H2CdO2 (space group Cm), +1% biaxial strain in the (001) plane / SevenNet-l3i5 (machine-learned potential) / E(ε) − E(0) 0.423 meV per atom / mean in-plane stress σ$_∥$ (positive = tensile) 0.641 GPa
Al1 Ga1 In1 P3 (space group #156), +1.5% biaxial (0001) strain at constant perpendicular cell length / PET-OMAD-S (machine-learned potential) / E(ε) − E(0) 5.273 meV per atom / mean in-plane stress σ$_∥$ (positive = tensile) 2.510 GPa